compound, symmetry, case, theory, remark, result
adsorbate-free GaP(001) in the 2×4 mixed-dimer structure, -, "neutral Al atom on Ga's site, A = 2.36 nm² per surface cell", r2SCAN+rVV10, -, Bader charge of the Al atom (in the top atomic layer) 1.66 e; Bader charge of the Al atom (in the second atomic layer (a fourfold site next to one cation)) 2.04 e; Bader charge of the Al atom (in the second atomic layer (a fourfold site next to two cations)) 1.72 e; Bader charge of the Al atom (in the second atomic layer (a threefold site next to one cation)) 1.68 e; Bader charge of the Al atom (in the fourth atomic layer) 2.18 e; Bader charge of the Al atom (in the sixth atomic layer) 2.21 e
α-AlF3(01-12) at its sixfold site, -, "top Al atom (originally bonded to 6 F) carrying 2 HCOO (the surface has 2 F fewer), 1.92 nm² cell", r2SCAN+rVV10, a state may be metastable, Bader charge of the Al atom 2.65 e; total Bader charge of the ligands -1.68 e; outward displacement of the Al atom -0.08 Å; length of the Al atom's shortest bond to the surface 1.77 Å; number of the Al atom's remaining bonds to the surface 4
zinc tin oxide (Zn₂SnO₄), P4₁22, Al_Sn defect, r²SCAN, -, Bader charge of the Al atom (defect charge +1) 2.59 e; Bader charge of the Al atom (defect charge 0) 2.59 e; Bader charge of the Al atom (defect charge -1) 2.59 e